Compound & Case & Theory & Remark & Energy relative to AbA BccB stacking [meV per unit cell] & Vertical distance between the nearest atomic planes of adjacent layers [Å] & Potential step (top vacuum minus bottom vacuum) [mV] \\
\hline
a bilayer of GaSe-type Ga2SSe (S-Ga-Ga-Se from the bottom) on H-MoTe2 in AbA AbbA stacking & sites lettered from the bottom, anions in capitals, strained to a common lattice & DFT-LDA & not checked against measurements & 73.71 & 3.942 & 210.9 \\